[r²SCAN] In2Ni4YCa (Pmm2): ⟨q_Bader⟩(Ca) = 1.31 e, ⟨q_Bader⟩(Y) = 1.60 e, ⟨q_Bader⟩(Ni) = -0.49 e, ⟨q_Bader⟩(In) = -0.47 e
[r²SCAN] Ti4Hf2C3S3 (C2/c): ⟨q_Bader⟩(Hf) = 1.91 e, ⟨q_Bader⟩(Ti) = 1.64 e, ⟨q_Bader⟩(C) = -2.12 e, ⟨q_Bader⟩(S) = -1.34 e
[r2SCAN+rVV10] La3SbTe2 (C2/c): ⟨q_Bader⟩(La) = 1.53 e, ⟨q_Bader⟩(Sb) = -1.74 e, ⟨q_Bader⟩(Te) = -1.43 e
[r2SCAN+U] potassium hexafluoronickelate(IV) (K2NiF6) (Fm-3m): ⟨q_Bader⟩(K) = 0.91 e, ⟨q_Bader⟩(Ni) = 1.86 e, ⟨q_Bader⟩(F) = -0.61 e
[r²SCAN] Al3Ni12Co (P4/mmm): ⟨q_Bader⟩(Co) = 0.25 e, ⟨q_Bader⟩(Ni) = -0.53 e, ⟨q_Bader⟩(Al) = 2.05 e
[r2SCAN+rVV10] C9H15N9OZn (Cc): ⟨q_Bader⟩(Zn) = 1.31 e, ⟨q_Bader⟩(C) = 0.48 e, ⟨q_Bader⟩(O) = -1.27 e, ⟨q_Bader⟩(N) = -0.57 e, ⟨q_Bader⟩(H) = 0.05 e
[r²SCAN] Al4Au2Sr (Pnma): ⟨q_Bader⟩(Sr) = 1.38 e, ⟨q_Bader⟩(Au) = -3.24 e, ⟨q_Bader⟩(Al) = 1.27 e
[r²SCAN] Cu2Zr2GeSiAs2 (P-4m2): ⟨q_Bader⟩(Zr) = 1.60 e, ⟨q_Bader⟩(Cu) = 0.11 e, ⟨q_Bader⟩(Ge) = -0.71 e, ⟨q_Bader⟩(Si) = -0.53 e, ⟨q_Bader⟩(As) = -1.10 e